r²SCAN+rVV10 gives the band of the bend of CH bonded to two C and Co (mixed with the skeletal bend at CH bonded to two C and Co; the 6th highest in wavenumber of 6 such; 5 modes per cell) at the reacting site after the step CoCp(CO)2 → Co(C5H5)(CO)* + CO* on bare ruthenium (0001) substrate (in-plane cell area of 1.0 nm²) (remark: not checked against measurements; the product may have lower forms) an out-of-plane IR intensity per cell of 34 km/mol.